{"compound": "AgAl₄Ba₂Mg", "space_group": "#12", "system": "uniaxial strain ε = -1.6% along [010]", "method": "HSE06 hybrid DFT", "average volume per atom [Å³ per atom]": 28.4}
{"compound": "Cu₂MgY", "space_group": "#194", "method": "GGA-PBEsol", "average volume per atom [Å³ per atom]": 18.1}
{"compound": "Ga₃Se₂Te₂", "space_group": "#12", "method": "HSE06 hybrid DFT", "average volume per atom [Å³ per atom]": 24.1}
{"compound": "C₈H₂I₄O₄", "space_group": "#12", "method": "r2SCAN+D3(BJ)", "average volume per atom [Å³ per atom]": 20.3}